crystal & symmetry & method & degree of spin polarisation at the Fermi energy [%] \\
\hline
CoPt2 & Pnma & DFT-r2SCAN & -31 \\
monoclinic Ba6Rh2P & C2/m & r2SCAN+rVV10 & 16 \\
Ba10Ag4Au & R-3m & DFT-r2SCAN & 12 \\
cubic KCeB12 & Fm-3m & DFT-r2SCAN & 79 \\
Ce3Co11B4 & P6/mmm & DFT-r2SCAN & -43 \\
Fr2YbF4 & I4/mmm & DFT-r2SCAN & -96 \\
monoclinic EuThGe2O7 & C2 & DFT-r2SCAN & 99 \\
trigonal Ba6AgAs & P-31c & DFT-r2SCAN & -63 \\
HgV4Te8 & F-43m & r2SCAN+rVV10 & 90 \\
tetragonal Ba4AgP & P4/mmm & DFT-r2SCAN & -45 \\
Ba6AuAs & P-31c & DFT-r2SCAN & -15 \\
cubic TiVRuSn & F-43m & DFT-r2SCAN & -81 \\